* HfO2 (Pbcn, SG 60) with tin at 6.25% of cation sites, clamped to the polar phase's (111) plane at +2% biaxial strain, in its own lowest orientation, one quasi-random Hf30Sn2O64 cell: r2SCAN+rVV10 (remark: not checked against measurements) relative energy (polar Pca2_1 film = 0) 34.8 meV per formula unit
* polar orthorhombic (Pca21) Hf0.5Zr0.5O2 with Be on 3.12% of the cation sites and compensating vacancies on 1.56% of the O sites, (111) film at -2% biaxial strain, one quasi-random Zr16Hf15BeO63 cell, uniform polarization reversal through the tetragonal structure: HSE06 on r2SCAN+rVV10 geometries (remark: the tetragonal structure is distorted) calculated band gap (at the transition state) 5.53 eV
* low quartz (SiO2), As-on-Si substitution next to a Ga-on-Si substitution, charge -1, spin 1/2, about C1 symmetry, nucleus: As with 4 O at 1.69 to 1.88 Å, part of the defect and with the most spin: HSE06 (remark: this charge is never the stable one; the isotropic part lacks core polarization; in a test radical the isotropic part was over 25% off the all-electron value) ⁷⁵As principal hyperfine coupling constant of smallest magnitude 3926 MHz, ⁷⁵As A-tensor principal value (second largest in magnitude) 3973 MHz, principal HFCC A(⁷⁵As), greatest in magnitude 4220 MHz
* reaction Co(tmeda)Cl2* → Co(CH3N(CH2)CH2CH2N(CH3)CH3)Cl2* + H* on Si-terminated CoSi2(111) precovered with 6.1 Co per nm², 1.49 nm² cell, tmeda: tetramethylethylenediamine: harmonic transition-state theory on rev-vdW-DF2 (remark: this method missed its lab check on clean surfaces' barriers; the barrier may be too high, as the path starts above the reactants' lowest state; may be too fast, as any rise to the separated fragments isn't counted) log10 of the reaction probability per incident gas molecule at 300 °C 0.0
* amorphous In-Ga oxide (In:Ga = 3:1), O atom (bonded to 4 In; 3.23 Å from the defect) at an O vacancy with one H 3.2 Å away (charge -1; as H on metal; the missing O was bonded to 4 In; the metals nearest to the vacant site are In at 1.8 Å, In at 1.8 Å, In at 2.4 Å, In at 3.8 Å and In at 3.8 Å): r²SCAN (remark: not checked against measurements; a learned potential made the glass; metals trap two of the electrons, and in HSE06 such forms are almost never as stable as charge +1; without the cell's charged background, about 0.2 eV higher per unit of positive charge; with the core hole its sign may differ) initial-state contribution to the O 1s binding energy shift from the average over O atoms in the defect-free film 0.09 eV, O 1s binding energy shift in the initial-state approximation, relative to the same atom without the defect 0.04 eV
* alpha-Ge, vacancy next to interstitial O, net spin 1 μB at charge -1 and 0 μB at charge -2: HSE06 (remark: such values missed their lab check) ΔE_rel at q = -1, initial geometry q = -2 0.14 eV, SHR in charge state -1, from the geometry of charge state -2 11, accepting-mode phonon energy ħΩ for charge state -1, along the -1/-2 configuration coordinate 12 meV, ΔE_rel at q = -2, initial geometry q = -1 0.13 eV, SHR in charge state -2, from the geometry of charge state -1 11, accepting-mode phonon energy ħΩ for charge state -2, along the -1/-2 configuration coordinate 12 meV
* monoclinic HfO2 (space group P21/c), S-on-O substitution next to a Sr-on-Hf substitution, charge -1, spin 1/2, on the O site with 3 Hf at a mean 2.08 Å, about C1 symmetry, nucleus: Sr with 6 O at 2.27 to 2.47 Å and 1 S at 2.92 Å, part of the defect, 2.92 Å from the atom with the most spin: DD-PBE0 on HSE06 geometries (remark: this charge is never the stable one) nuclear quadrupole coupling constant of ⁸⁷Sr 67.6 MHz, net spin within the atom's Voronoi cell 0.019 electrons
* BiSbTe3 (space group P2/m), interstitial Cu, an ordered alloy: DD-RSH-CAM + a hydrogenic model with r2SCAN's band mass (remark: an unsure finite-size correction; a lower state may be missing; spin-orbit coupling matters here, and is left out; less sure for a partly filled d or f shell; this method missed its lab check) E(0/+) - E_VBM 0.47 eV, E_CBM - E(0/+) 0.00 eV
* PdSi (space group Pnma), MnP-type structure, axes b < a < c, in tension along [100], other stresses relaxed: r²SCAN d(Pd–Pd) (most elongated Pd–Pd bond, tensile strain ε = 0%) 2.882 angstrom, d(Pd–Pd) (most elongated Pd–Pd bond, tensile strain ε = 1%) 2.907 angstrom, d(Pd–Pd) (most elongated Pd–Pd bond, tensile strain ε = 2.5%) 2.946 angstrom, d(Pd–Pd) (most elongated Pd–Pd bond, tensile strain ε = 5%) 3.011 angstrom, d(Pd–Pd) (most elongated Pd–Pd bond, tensile strain ε = 7.5%) 3.076 angstrom, d(Pd–Pd) (most elongated Pd–Pd bond, tensile strain ε = 10%) 3.142 angstrom
* RhAl (space group Pm-3m), Ti diffusion by exchange with a vacancy, on Rh's site, paired with a vacancy of Rh: PBEsol on r2SCAN geometries (remark: not checked against measurements; an upper bound; activation energies built on it missed their lab check) activation energy for migration in three dimensions 3.64 eV, E_saddle,max (solute hops) − E_min (solute–vacancy pair) 2.34 eV
* gaseous TaHF4, name: tetrafluorohydridotantalum: binary-encounter-Bethe (BEB) theory on G0W0 levels//ωB97X-D3(BJ) (remark: not checked against measurements) electron-impact ionisation rate coefficient for Maxwellian electrons at kT = 2 eV 3.2e-17 m³/s, electron-impact ionisation rate coefficient for Maxwellian electrons at kT = 3 eV 4.9e-16 m³/s, electron-impact ionisation rate coefficient for Maxwellian electrons at kT = 5 eV 5.2e-15 m³/s, electron-impact ionisation rate coefficient for Maxwellian electrons at kT = 10 eV 3.9e-14 m³/s
* GaAl7N8 (space group Cm), interstitial Mn, an ordered alloy: r2SCAN with HSE06 band edges (remark: a lower state may be missing; less sure for a partly filled d or f shell; an unsure finite-size correction; the host's gap may be too narrow) E(3+/4+) - E_VBM 0.48 eV, E_CBM - E(3+/4+) 4.75 eV, E(2+/3+) - E_VBM 0.90 eV, E_CBM - E(2+/3+) 4.33 eV
* amorphous In-Ga oxide (In:Ga = 1:5), Ga atom (bonded to 5 O; 2.44 Å from the defect) at interstitial H (charge -1; as a hydroxyl; nearest metals Ga at 2.4 Å, Ga at 2.5 Å, Ga at 2.5 Å, Ga at 2.7 Å and Ga at 2.8 Å): HSE06 on r2SCAN geometries (remark: such values missed their lab check; a learned potential made the glass; metals trap two of the electrons, and in HSE06 such forms are almost never as stable as charge +1) quadrupole interaction constant C_Q of the ⁷¹Ga nucleus -26.7 MHz
* HBr on an initially clean (100) surface of TiC, coverage 0.82 per nm², intact: RPBE (remark: the same calculation in r2SCAN+rVV10 missed its lab check; at best metastable, as a reacted form is lower in r2SCAN+rVV10) binding energy to the surface (negative if bound) -0.11 eV
* zinc-blende GaP (space group F-43m), Te on P's site: r2SCAN with HSE06 band edges + a hydrogenic model with r2SCAN's band mass (remark: this method missed its lab check) E(0/+) - E_VBM 2.23 eV, E_CBM - E(0/+) 0.03 eV [measured: GaP (zincblende, F-43m): defect level below the conduction band = 0.0895 eV (for Te, donor, P site), defect level below the conduction band = 89.8 meV (for Te, donor)]
* adsorbate-free amorphous InGaZnO4, band of the umbrella of CH3 bonded to Ga (one mode per cell) at the reacting site before the step AlMe2* → AlMe* + Me* (earlier: AlMe3 monomer dissociates at its bond to Me), 1.2 nm² cell: GGA-PBEsol (remark: such values missed their lab check in r2SCAN+rVV10; one small patch, and a learned potential made the glass) harmonic frequency 1171 cm⁻¹
* B2 RuAl (space group Pm-3m), S on Ru's site: RPBE (remark: not checked against measurements) trace of the relaxation volume tensor 5.3 Å³, biaxial strain coefficient of the formation energy, (001) plane, tensile strain positive -68 meV/%, strain coefficient of the formation energy for uniaxial stress along [100], tension positive -23 meV/%
* otherwise H-covered diamond(001)-2×1, reaction H(g) + NH2* → NH* + H2(g) (abstraction by a radical) at a surface C atom, a neighbouring C bears H, 1.01 nm² cell: ωB97M-V//r2SCAN+rVV10 with a CCSD(T) cluster correction (remark: not checked against measurements) energy of adsorption before reaction, with negative values for bound states 0.01 eV, energy change on going from the separated reactants to the separated products -0.16 eV, E(adsorbed products) − E(separated reactants), before desorption -0.23 eV, energy of desorption of the gaseous product 0.07 eV
* reaction Al(C2H5)2(EtCp)* → Al(C2H5)2* + (EtCp)* on Al/Co-terminated CoAl(110): RPBE//rev-vdW-DF2 (remark: an adsorbate's ring lies on the surface, and has nearly left its metal; may include the slab's own magnetism) intrinsic activation energy of the surface step, from the adsorbed reactant 0.19 eV
* the gas-phase protolysis AlCl3 + CH3SH → Al(CH3S)Cl2 + HCl: PW6B95-D3(BJ)//ωB97X-D3(BJ) reaction enthalpy ΔHr (298 K) 44.5 kJ mol⁻¹
* a shorted capacitor of wurtzite Al0.67Sc0.33N (0001) between Pt(111) electrodes, 8 cation planes thick, ordered alloy with zigzag chains of the rarer cation, fcc Pt strained to fit the film, abrupt single-domain model, with Sc in place of all the outermost cations at its top interface, polarized toward the top interface: RPBE on r2SCAN+rVV10 geometries (remark: not checked against measurements) out-of-plane internal field E_int in the film (positive if parallel to the polarization) 5.8 MV/cm
* reaction Ru(hfac)2(CO)2* → Ru(hfac)2(CO)* + CO* on Ru(0001) precovered with 12.6 Si per nm², 1.59 nm² cell, hfac: hexafluoroacetylacetonate: optB88-vdW//rev-vdW-DF2 (remark: the same calculation in rev-vdW-DF2 missed its lab check on clean surfaces' barriers; the layer has a lower arrangement that the search missed; the surface itself rearranges; the search may have missed a lower arrangement of the layer; it binds differently on the clean surface) change in apparent activation energy relative to the clean surface, both measured from the gas phase 2.64 eV
* protonolysis reaction Ti(OH)2I2(g) + H2O(g) → Ti(OH)3I(g) + HI(g): transition-state theory with Eckart tunneling on PBE0-D3(BJ)//ωB97X-D3(BJ) (remark: the same calculation in ωB97M-V missed its lab check on rates) log₁₀[k∞(100 °C)/(cm³ molec⁻¹ s⁻¹)] -15.8, log₁₀[k∞(200 °C)/(cm³ molec⁻¹ s⁻¹)] -15.3, log₁₀[k∞(300 °C)/(cm³ molec⁻¹ s⁻¹)] -15.0, log₁₀[k∞(400 °C)/(cm³ molec⁻¹ s⁻¹)] -14.7
* amorphous In-Zn oxide (In:Zn = 1:3), O atom (neighbours Zn at 1.91 Å (which has 4 O), Zn at 2.02 Å (5 O), In at 2.07 Å (3 O); 3.0 Å from the defect) at an O vacancy holding one H (charge -1; as H on metal; the missing O was bonded to 3 In and 1 Zn; nearest metals Zn at 1.8 Å, In at 1.9 Å, Zn at 2.0 Å, In at 2.8 Å and In at 3.7 Å): HSE06 on r2SCAN geometries (remark: such values missed their lab check; a learned potential made the glass; it may ionize in a larger cell; metals trap two of the electrons, and in HSE06 such forms are almost never as stable as charge +1; includes a lasting rearrangement of the glass) electric quadrupole coupling constant C_Q of the O-17 nucleus 5.86 MHz, asymmetry ηQ of the quadrupole coupling tensor 0.32
* free-standing defect-free H-phase MoS2 monolayer with one Cr adatom, at 4% biaxial tensile strain: rev-vdW-DF2 on r2SCAN+rVV10 geometries (remark: the same calculation in r2SCAN+rVV10 missed its lab check) Eb at the lowest-energy site, relative to the free atom (positive = bound) 1.78 eV, transition-state energy relative to the isolated atom, for passage through the sheet -0.44 eV
* beta-Ga2O3 (space group C2/m), C on O's site next to Zn on Ga's site, in its lowest form at each charge: HSE06 (remark: the supercell may bias an open shell's anisotropy; not checked against measurements) ΔE^f (q = 0, hydrostatic, ΔV/V0 = -1.5%) 135 meV, ΔE^f (q = 0, hydrostatic, ΔV/V0 = +1.5%) -138 meV, ΔE_form (-2% biaxial strain, (001) plane, q = 0) 414 meV, ΔE_form (+2% biaxial strain, (001) plane, q = 0) -465 meV, ΔEf (q = 0) at -1% strain under uniaxial stress along [100] 115 meV, ΔEf (q = 0) at +1% strain under uniaxial stress along [100] -114 meV
* 4H-SiC, interstitial Mo, 4H polytype, charge +1, spin 1/2, about C3v symmetry, nucleus: Si with 4 C at 1.88 to 1.89 Å, 3.67 Å from the atom with the most spin, mean of 3 alike: r2SCAN on HSE06 geometries (remark: the isotropic part lacks core polarization) ²⁹Si isotropic hyperfine coupling constant -11.0 MHz, ²⁹Si anisotropic hyperfine parameter b (with A∥ = a + 2b) -1.22 MHz
* amorphous mixed oxide of indium, gallium and zinc in the atomic proportions 1:3:6, O atom (bonded to 1 In and 3 Zn; to 1 In and 2 Zn without the defect; 2.60 Å from the defect) at an O vacancy with one H 2.9 Å away (charge -1; as H on metal; the missing O was bonded to 1 Ga and 2 Zn; the metals nearest to the vacant site are Ga at 1.5 Å, Zn at 1.7 Å, Zn at 1.8 Å, Zn at 2.7 Å and Ga at 3.3 Å): HSE06 on r2SCAN geometries (remark: such values missed their lab check; a learned potential made the glass; metals trap two of the electrons, and in HSE06 such forms are almost never as stable as charge +1) electric quadrupole coupling constant C_Q of the O-17 nucleus 2.39 MHz
* clean TiN(100) surface, surface Ti atom (bonded to 5 N, and to Cl of the adsorbate; 0.1 Å above the adsorbate-free surface's top heavy atom) beside the adsorbed product of the step BCl3 → BCl2* + Cl*, coverage 0.86 per nm²: r2SCAN ΔSCF on r2SCAN+rVV10 geometries (remark: its lab check passed, but had no case like this; its calibration, in a metal, may not carry over; the product may have lower forms) EB(Ti 2p3/2) (EF = 0, calibrated to one experimental line) 455.26 eV
* organosilicate glass (SiCOH) with one methyl group to each Si (modelled as Si22C22O33H66), one NO molecule, at one cell's lowest site, centred 2.16 Å from the nearest atom of the undisturbed glass, closest contact N to H 2.45 Å, at rest: r2SCAN+rVV10 (remark: the glass is a bond-switching model; the search can miss sites where the gas takes an electron or reacts) highest harmonic frequency of the guest (host atoms fixed) 1980 cm⁻¹, rigid-host harmonic frequency ω of guest mode 2 (in descending order of frequency) 120 cm⁻¹, harmonic vibrational frequency of the guest's 3rd highest mode with the glass atoms frozen 80 cm⁻¹, 4th highest harmonic eigenfrequency of the guest with the glass immobilised 80 cm⁻¹, 5th highest harmonic eigenfrequency of the guest with the glass immobilised 70 cm⁻¹, 6th highest harmonic eigenfrequency of the guest with the glass immobilised 50 cm⁻¹
* hydroxylated α-Al2O3(0001) with a bridging OH density of 15.3 nm⁻², band of the antisymmetric Hf-O stretch of O bonded to two Al and Hf (mixed with the Al-O stretch of O bonded to two Al and Hf; one mode per cell) at the reacting site after the step O-H* + O-Hf(OH)3* → (O)2Hf(OH)2* + H2O (earlier: HfCl4 binds at O-H and loses Cl as HCl, then H2O replaces the grafted group's Cl with OH, releasing HCl (three times)), 1.4 nm² cell: rev-vdW-DF2 (remark: the product may have lower forms) avg. bond length (stretching bonds) 1.977 angstrom
* InP (space group F-43m), P-site O at a perfect 60° dislocation with P core, Burgers vector 1/2⟨110⟩, line along ⟨110⟩, glide plane (111), core structure: glide set, with a 5/7 ring and a single period, one defect per 16.7 Å of line: HSE06 on r2SCAN geometries (remark: the same calculation in r2SCAN missed its lab check in Si; includes the potential of a charged line, which depends on the cell) binding energy to the dislocation (positive = attractive) at a Fermi level 0.81 eV above the VBM 1.90 eV, binding energy to the dislocation (positive = attractive) at a Fermi level 1.2 eV above the VBM 1.84 eV